[scalar-relativistic r2SCAN] isolated Br⁰–Re⁰ atom pair, lowest electronic state found, classical scattering, repulsive part of the potential, Br projectile on a stationary Re target, lab-frame energy (remark: not checked against measurements): nuclear stopping cross section at 143 eV = 293 eV Å², nuclear stopping cross section at 429 eV = 570 eV Å², nuclear stopping cross section at 1429 eV = 1070 eV Å², nuclear stopping cross section at 4287 eV = 1780 eV Å²
[rev-vdW-DF2] bare W(110), ordered monolayer of the phosphonic acid C12H27O3P (R-PO(OH)2 → RPO3* + H2, R = dodecyl), 3.54 molecules per nm², 1 per cell (remark: this kind of calculation missed its lab check): d_SAM (top uncoated-surface atom to top adsorbate atom, excl. H) = 12.8 Å